adsorbate-free GaSb(110), neutral O atom on Sb's site, surface cell area 1.58 nm² / r2SCAN+rVV10 (remark: includes a rearrangement of the surface; the dopant has lost some of that site's bonds) / average O–host bond length for O in the second atomic layer 1.96 Å / average oxygen–host bond length (oxygen in the third atomic layer) 1.98 Å / average oxygen–host bond distance in the fourth atomic layer 1.99 Å / mean O-host bond distance (O in the 6th atomic layer) 1.99 Å